DFT results

| crystal | space group | method | remark | Sr3CaO4–Sr3CaS4 mixing energy (Pm-3m endmembers as reference) [meV atom⁻¹] |
|---|---|---|---|---|
| Sr3CaS3O | P4/mmm | MACE-MPA-0 (machine-learned potential) | doubtful: the cell and its end members may not have kept one structure | 156.4 |